Computed values

AlHfMn₄ (F4̄3m) was studied in r2SCAN meta-GGA, where its ε_2 at 3 eV excluding the intraband (Drude) term equals 15 and its ε_2 at 5 eV excluding the intraband (Drude) term equals 9.2.
Sc8Co2Bi (C2/m) was studied in r2SCAN meta-GGA, where its mean atoms-in-molecules (AIM) charge on Sc equals 1.09 e, its mean atoms-in-molecules (AIM) charge on Co equals -3.29 e and its mean atoms-in-molecules (AIM) charge on Bi equals -2.16 e.
As₃La₈Sb₃ (C2) was studied in r2SCAN+rVV10, where its 44 component of the elastic stiffness tensor in Voigt notation equals 26.9 GPa, its 55 component of the elastic stiffness tensor in Voigt notation equals 42.3 GPa, its 66 component of the elastic stiffness tensor in Voigt notation equals 25.2 GPa, its 15 component of the elastic stiffness tensor in Voigt notation equals -4.8 GPa, its 25 component of the elastic stiffness tensor in Voigt notation equals -8.1 GPa and its 35 component of the elastic stiffness tensor in Voigt notation equals -5.9 GPa.
Within r2SCAN meta-GGA, La₃Pd₄Si₂ (C2/m) is found to have a real part of the dielectric function at 633 nm of -0.44 and an imaginary relative permittivity (2nk) at 633 nm of 14.
Cs3RbTc2O8 (C2/m) was studied in r2SCAN meta-GGA, where its electron DOS effective mass equals 1.9 m_e, its N_C (300 K) equals 6.5e+19 per cm³, its E(next same-spin CB) − E(lowest CB) equals 0.04 eV, its exchange splitting between the conduction band minima of the two spin channels equals 0.40 eV, its hole effective mass m_p* equals 10 m_e and its valence band DOS mass equals 5.8 m_e.
BGeLaRh₃ (Cmcm) was studied in r2SCAN meta-GGA, where its mean La Bader volume equals 21.2 Å3, its mean Rh Bader volume equals 19.3 Å3, its mean Ge Bader volume equals 16.1 Å3 and its mean B Bader volume equals 7.2 Å3.
CGe₂Ir₂La₂ (C2/m) was studied in r2SCAN meta-GGA, where its 11 component of the elastic stiffness tensor in Voigt notation equals 219 GPa, its 12 component of the elastic stiffness tensor in Voigt notation equals 59.2 GPa, its 13 component of the elastic stiffness tensor in Voigt notation equals 42.7 GPa, its 22 component of the elastic stiffness tensor in Voigt notation equals 210 GPa, its 23 component of the elastic stiffness tensor in Voigt notation equals 91.1 GPa and its 33 component of the elastic stiffness tensor in Voigt notation equals 156 GPa.
Within r2SCAN meta-GGA, CO₃S₃Sc₈ (R3̄m) is found to have a spectral width of the indefinite-permittivity range of 0.00 eV and a mean interband ε″ (800–2500 nm) of 29.
Cu3Au-type MnNi₃ was studied in r2SCAN meta-GGA (remark: metallic, and in good metals electrons carry most of the heat), where its electronic thermal conductivity at 300 K from the Wiedemann–Franz law (PBEsol) equals 130 W/(m·K), its B/G equals 1.89, its longitudinal speed of sound equals 6.14 km/s, its v_t equals 3.42 km/s, its average sound speed v_avg equals 3.81 km/s, its characteristic Debye temperature Θ equals 507 K and its minimum lattice thermal conductivity equals 1.4 W/(m·K).
Within r2SCAN+U+rVV10, Br₅HgMnRb (C2/c) is found to have a nearest-neighbour Mn–Br distance of 2.50 Å, a nearest-neighbour Hg–Br distance of 2.63 Å and a nearest-neighbour Rb–Br distance of 3.36 Å.
Within r2SCAN meta-GGA, Al₂In₃Y₃ (Cmcm) is found to have a ρ × λ (worst axis) of 27.6 ×10⁻¹⁶ Ω m².
InPd₂Y₃ (P4/mmm) was studied in r2SCAN meta-GGA, where its unscreened Drude plasma energy equals 4.95 eV, its lowest bare plasma energy over all polarisations equals 4.56 eV, its lowest plasmon energy equals 11.43 eV, its absorptance averaged over the solar spectrum in the opaque limit equals 44 %, its fraction of daylight transmitted by a 10-nm-thick film equals 33 % and its spectral width of the indefinite-permittivity range equals 0.00 eV.
Ni₆TiV (P6̄m2) was studied in r2SCAN meta-GGA, where its Ti 3d PDOS at E_F (states/eV/Ti atom) equals 0.27, its V 3d PDOS at E_F (states/eV/V atom) equals 0.98 and its Ni 3d PDOS at E_F (states/eV/Ni atom) equals 0.34.
Hf₆RhTe₂ (P6̄2m) was studied in r2SCAN meta-GGA, where its mean Hf Bader volume equals 17.6 Å3, its mean Rh Bader volume equals 24.4 Å3 and its mean Te Bader volume equals 28.9 Å3.
Au₃FeO₆ (C2/m) was studied in r2SCAN+U, where its electron DOS effective mass equals 2.3 m_e, its N_C (300 K) equals 8.7e+19 per cm³, its E(next same-spin CB) − E(lowest CB) equals 0.30 eV, its hole effective mass m_p* equals 2.8 m_e, its valence band DOS mass equals 3.2 m_e and its 300 K effective density of valence-band states N_V equals 1.4e+20 per cm³.
1:2 ordered perovskite NiO₉Sr₃Ta₂ was studied in r2SCAN+U, where its 11 component of the elastic stiffness tensor in Voigt notation equals 282 GPa, its 12 component of the elastic stiffness tensor in Voigt notation equals 103 GPa, its 13 component of the elastic stiffness tensor in Voigt notation equals 104 GPa, its 33 component of the elastic stiffness tensor in Voigt notation equals 288 GPa, its 44 component of the elastic stiffness tensor in Voigt notation equals 88.7 GPa and its 14 component of the elastic stiffness tensor in Voigt notation equals -1.9 GPa.
La₅OP₄ (I4) was studied in r2SCAN+rVV10, where its real part of the dielectric function at 633 nm equals 8.2 and its imaginary relative permittivity (2nk) at 633 nm equals 6.7.
Y2Mg3Cu4 (C2/m) was studied in r2SCAN meta-GGA, where its DOS at the Fermi level equals 0.49 per eV per atom.
RbNpGeO5 (C2/c) was studied in r2SCAN meta-GGA, where its nearest-neighbour Ge–O distance equals 1.77 Å, its nearest-neighbour Np–O distance equals 2.07 Å and its nearest-neighbour Rb–O distance equals 2.71 Å.
Within r2SCAN+U+rVV10, H₈N₂O₈P₂V (P4bm) is found to have a critical temperature for antiferromagnetic order of 1.1 K, a T_ord (mean field) of 2.6 K, a Θ_CW of -3.2 K, a spin-wave bandwidth of 1.3 meV, a highest magnon speed of 0.85 km/s and a slowest magnon speed of 0.06 km/s.
FNaO₄VY (C2/m) was studied in r2SCAN meta-GGA, where its band gap E_g neglecting spin-orbit coupling (r2SCAN) equals 3.97 eV.
F₂NaO₂P (P1̄) was studied in r2SCAN meta-GGA, where its CBM effective mass equals 0.60 m_e.
Within r2SCAN+rVV10, AgKSe₂Zn (Cmme) is found to have a potassium 3p occupation number per atom of 6.0, a normalized first moment of the occupied K 3p projected density of states about the VBM of -14.31 eV, a silver 4d occupation number per atom of 9.8, a normalized first moment of the occupied Ag 4d projected density of states about the VBM of -3.87 eV, a zinc 3d occupation number per atom of 10 and a normalized first moment of the occupied Zn 3d projected density of states about the VBM of -6.81 eV.
Within r2SCAN meta-GGA, MgAg2Zn2 (C2/m) is found to have a reflectance at a wavelength of 450 nm of 76 %, a reflectance at a wavelength of 550 nm of 73 %, a reflectance at a wavelength of 633 nm of 72 % and a reflectance at a wavelength of 650 nm of 72 %.